Calculations on the (010) surface of MgHgS₂ (Cm) (film 9.4 angstroms in thickness) with HISS (remark: doubtful: the cell's symmetry or starting geometry may have kept it from a lower structure) yield a computed minimum direct energy gap of 2.759 eV.
With r²SCAN, we obtain for KCN (potassium cyanide) (Pmmn) a computed minimum direct energy gap of 5.921 eV.
With PBEsol, we obtain for the (100) surface of K₂HOBr (P2₁/m) (film 12.6 angstroms in thickness) a computed minimum direct energy gap of 3.391 eV.
With LDA, we obtain for the (110) surface of LiTlSe2 (I-42d) (6.3 Å film) a computed minimum direct energy gap of 1.149 eV.